First-principles data

formula, space group, system, functional, remark, result
Cu, Fm3̄m, "(100) cleavage through a layer of substitutional Al on Cu sites, 1 Al per 4 primitive in-plane unit cells (planar density 3.92 × 10¹⁴ cm⁻²), electrically neutral cell, fracture plane between layers initially 1.79 Å apart", r2SCAN, -, traction at a rigid opening displacement of 2.2 Å 4.79 GPa
reactant complex of the gas-phase ligand exchange Ru(EtCp)(dmpd) + AlCl3 → Ru(EtCp)Cl + Al(dmpd)Cl2, -, "singlet; dmpd: 2,4-dimethylpentadienyl", PW6B95-D3(BJ)//ωB97X-D3(BJ), not checked against measurements, enthalpy at 298 K with respect to the infinitely separated reactants -141.0 kJ/mol
β-Si3N4(0001) with 6.0 NH2 and 6.0 NH per nm², -, "etch step (*N)2(*NH)Si(SH) + HCl(g) → (*N)2(*NH)SiCl + H2S(g) (HCl replacing SH), 1.50 nm² cell", transition-state theory on r2SCAN+rVV10, this method missed its lab check on barriers; a higher saddle may lie on the way; a lower path may exist; a proton is already shared or passed in the adsorbed state; the saddle may be that of another motion, decadic logarithm of the barrier-crossing rate constant in s⁻¹ from the adsorbed state at 25 °C -21.9; decadic logarithm of the barrier-crossing rate constant in s⁻¹ from the adsorbed state at 250 °C -6.4; decadic logarithm of the barrier-crossing rate constant in s⁻¹ from the adsorbed state at 600 °C 2.0
hydroxylated monoclinic HfO₂(001) surface (7.6 bridging OH/nm²), -, "surface Hf atom (bonded to 6 O, and to P of the adsorbate; 1.1 Å below the adsorbate-free surface's top heavy atom) beside intact adsorbed PH3, adsorption density 0.95 nm⁻²", r2SCAN on r2SCAN+rVV10 geometries, -, "Hf Bader charge (ground state) 2.60 e; final-state Bader charge of Hf, including the core-hole charge 2.72 e"
"I adsorbed on clean InP(110), coverage 8.2 nm⁻²", -, in-plane supercell area: 1.47 nm2, HSE06//r2SCAN+rVV10, "a rebuilt layer, which a real surface needn't reach; r2SCAN+rVV10 missed its lab check on level shifts", ΔE_vac vs. the unmodified surface (referenced to the potential deep in the slab) 1.66 eV
4H-SiC, -, "F at an interstitial site neighboring S at the C position (Fᵢ–S_{C}), 4H structure, net charge 0, Cs-symmetric geometry", RPBE at r2SCAN's lattice, -, mean separation of the defect's fluorine atom from 3 neighbouring silicon atoms 1.936 angstrom
antiparallel MgBr₂/SnSe₂ heterobilayer with AbC BaC stacking (MgBr₂ on top), -, "anion positions in capital letters, lowest plane first, strained to remove the lattice mismatch", rev-vdW-DF2 with spin-orbit coupling, not checked against measurements, valence-band maximum (VBM) at Γ vs. vacuum above the slab -5.954 eV; fraction of the VBM probability density in layer 1 from the bottom 100 %; fraction of the VBM probability density in layer 2 from the bottom 0.00 %; CB edge position (M point) vs. top vacuum level -5.323 eV; contribution of layer 1 from the bottom to the conduction band minimum 99 %; contribution of layer 2 from the bottom to the conduction band minimum 1 %
a-InZnO (In:Zn = 1:5), -, "O atom (bonded to 1 In and 3 Zn; 3.97 Å from the defect) at an O vacancy holding one H (charge -1; as H on metal; the missing O was bonded to 2 In and 1 Zn; nearest metals In at 1.7 Å, Zn at 1.8 Å, In at 2.6 Å, Zn at 2.8 Å and In at 3.0 Å)", r2SCAN, "not checked against measurements; a learned potential made the glass; it may ionize in a larger cell; metals trap two of the electrons, and in HSE06 such forms are almost never as stable as charge +1; without the cell's charged background, about 0.2 eV higher per unit of positive charge; with the core hole its sign may differ", "O 1s BE shift (initial state only) vs. mean O BE of the defect-free film -0.21 eV; O 1s binding energy shift in the initial-state approximation, relative to the same atom without the defect -0.19 eV"